{"compound": "InAl2P2As", "space_group": "Imm2", "method": "LDA", "calculated lowest direct bandgap [eV]": 1.144}
{"compound": "antifluorite Li2S", "method": "PBEsol", "m_e* [m_e]": 0.40}
{"compound": "Pt2CuAl", "space_group": "P4/mmm", "system": "-1.5% uniaxial strain along [110]", "method": "PBEsol", "volume [Å^3/atom]": 13.6}
{"compound": "TiSiC2", "space_group": "P63mc", "method": "AM05", "formation energy [eV/atom]": -0.06}
{"compound": "spinel Y2CdS4", "space_group": "Fd-3m", "system": "+1% biaxial strain in the (001) plane, other dimensions held", "method": "r²SCAN", "lowest zone-centre optic mode frequency (negative when imaginary) [cm^-1]": 62.25, "⟨ε_∞⟩": 5.488, "isotropically averaged refractive index n(λ → ∞)": 2.343}
{"compound": "Sr2PdO3", "space_group": "Immm", "system": "-1.5% biaxial strain in the (100) plane", "method": "HSE06@PBE", "calculated bandgap [eV]": 2.00}
{"compound": "Ga6O", "space_group": "R-3m", "method": "MACE-MPA-0 (machine-learned potential)", "bulk modulus B [GPa]": 41}
{"compound": "ScTiN2", "space_group": "P4/mmm", "system": "at 15 GPa", "method": "PBEsol", "remark": "without LO-TO splitting", "highest Γ-point phonon frequency [cm^-1]": 658}